* amorphous indium gallium zinc oxide with an atomic ratio of In:Ga:Zn = 4:2:3, In atom (with a share of the trapped electrons; neighbours O at 2.16, 2.18, 2.25 and 2.38 Å; nearest metal Zn at 2.70 Å; 5.1 Å from the defect) at interstitial H (charge -1; as a hydroxyl; nearest metals In at 2.4 Å, In at 2.5 Å, Ga at 2.9 Å, Ga at 2.9 Å and In at 3.1 Å): HSE06 ΔSCF on r2SCAN geometries (remark: not checked against measurements; a learned potential made the glass; it may ionize in a larger cell; metals trap two of the electrons, and in HSE06 such forms are almost never as stable as charge +1; includes a lasting rearrangement of the glass; without the cell's charged background, about 0.2 eV higher per unit of positive charge) indium 3d core-level binding energy minus its mean value in the film without defects -0.94 eV